DFT-r2SCAN gives the Ti-Cl pair (Ti on Cu's site and Cl on Cu's site) in Cu in Fm-3m (108-site supercell, 4.58 Å apart, on lattice sites 4.37 Å apart, sharing 2 host neighbours) a d_min(Cl-Cu) of 2.48 angstrom and an off-center displacement of Cl of 0.19 angstrom.